Formula	Space group	Functional	Remark	Energy of mixing ΔE$_{mix}$ (reference states: NaAg$_4$Cl$_5$ and LiAg$_4$Cl$_5$, both in space group C2/m) [meV atom⁻¹]
NaLiAg8Cl10	P-1	B3LYP	doubtful: it includes the strain energy of another functional's geometry	0.272